KTlTe<sub>2</sub> (#140); HSEsol; net spin moment: 0.0 μ_B/atom
MoSeCl<sub>3</sub> (#15); PBE; mass per unit volume: 3.24 g/cm³; E<sub>compound</sub> − E<sub>competing</sub> phases: -11 meV atom⁻¹; cohesive energy per atom: 3.45 eV per atom
W2ReB2 (P4/mnc); r²SCAN; net spin moment: 0.0 μ_B/atom
CoAlO3 (R3c); r2SCAN+U; mean atomic volume: 9 Å³/atom
K<sub>2</sub>UTcO<sub>6</sub> (#225); r²SCAN; net spin moment: 0.0 μ_B/atom
Sr<sub>3</sub>VN<sub>3</sub> (#63); r²SCAN; calculated electronic band gap: 1.1 eV
Cs<sub>2</sub>WSe<sub>4</sub> (#62); r2SCAN+rVV10; ΔH<sub>f</sub>: -1.0 eV per atom
WIBr2 (Cc); r2SCAN+U; mass per unit volume: 6.00 g/cm³
Na2CoF6 (P42/mnm); r2SCAN+U; ΔH<sub>f</sub>: -2.4 eV per atom
Rb<sub>3</sub>Na<sub>2</sub>Gd<sub>5</sub>O<sub>10</sub> (#2); HSE06; calculated electronic band gap: 4.8 eV
TlPaOS<sub>2</sub> (#129); r2SCAN+rVV10; ΔH<sub>f</sub>: -1.9 eV per atom
tetragonal Cs₂HgPtF₆ (#139); r2SCAN+rVV10; mass per unit volume: 6.61 g/cm³; E<sub>compound</sub> − E<sub>competing</sub> phases: 105 meV atom⁻¹; cohesive energy per atom: 3.49 eV per atom
UNpReB<sub>6</sub> (#55); r²SCAN; mass per unit volume: 12.46 g/cm³; E<sub>compound</sub> − E<sub>competing</sub> phases: 15 meV atom⁻¹; cohesive energy per atom: 6.66 eV per atom; D(E<sub>F</sub>): 0.33 per eV per atom
Sr<sub>5</sub>Si<sub>3</sub> (#140); PBE; net spin moment: 0.0 μ_B/atom
BeHfN<sub>2</sub> (#156); r²SCAN; electronic dielectric permittivity ε<sub>el</sub> (r2SCAN meta-GGA): 6.92
Y<sub>3</sub>Co<sub>2</sub>B<sub>2</sub>N<sub>3</sub> (#139); r²SCAN; ΔH<sub>f</sub>: -0.9 eV per atom